Calculated properties

At the optB88-vdW on rev-vdW-DF2 geometries level, an ordered monolayer of the alcohol C10H5F17O (R-OH → RO* + ½ H2, R = 1H,1H,2H,2H-perfluorodecyl) on clean Cu(100) (coverage 2.25 molecules nm⁻², 1 per surface cell) (remark: this kind of calculation missed its lab check; such changes were mostly too negative; noisy by about 0.05 eV) shows a change in work function after coating (Δφ) of -0.50 eV.
At the optB88-vdW on rev-vdW-DF2 geometries level, an ordered monolayer of the phosphonic acid C12H11O3P (R-PO(OH)2 → RPO3H* + ½ H2, R = biphenyl-4-yl) on clean Rh(111) (coverage 4.6 molecules nm⁻², 2 per surface cell) (remark: this kind of calculation missed its lab check; such changes were mostly too negative; noisy by about 0.05 eV) shows a change in work function after coating (Δφ) of -2.14 eV.
At the r²SCAN+rVV10 on rev-vdW-DF2 geometries level, an ordered monolayer of the phosphonic acid C4H11O3P (R-PO(OH)2 → RPO3H* + ½ H2, R = butyl) on uncoated NiAl(110) substrate (coverage 3.46 molecules nm⁻², 2 per surface cell) (remark: this kind of calculation missed its lab check; such changes were mostly too negative) shows a change in work function after coating (Δφ) of -1.83 eV.